Task: estimate the DFT-PBE result for Li3Sb (Fm-3m, cubic) (same cell size and shape as Li3Bi).
Answer: shear modulus (Hill average) 20.13 GPa, Young's modulus (Hill average) 47.30 GPa, elastic constant C11 34.12 GPa, elastic constant C12 19.32 GPa and elastic constant C44 38.25 GPa

Q: What does PET-MAD-S 1.6+D3(BJ) (machine-learned potential) give for ZrPtS4 (P2/m)?
A: The shear modulus (Hill average) is 24.64 GPa, the Young's modulus (Hill average) is 60.91 GPa and the Poisson's ratio (Hill average) is 0.236.

Task: estimate the DFT-PBE result for Zn3S2Te (P3m1).
Answer: shear modulus (Hill average) 28.00 GPa, Young's modulus (Hill average) 72.16 GPa, elastic constant C11 99.43 GPa, elastic constant C12 36.17 GPa and elastic constant C13 32.10 GPa

Q: What does DFT-r2SCAN give for wurtzite CdO (P63mc, hexagonal)?
A: The shear modulus (Hill average) is 15.68 GPa, the Young's modulus (Hill average) is 44.73 GPa, the elastic constant C11 is 142.2 GPa, the elastic constant C12 is 110.1 GPa and the elastic constant C13 is 93.79 GPa.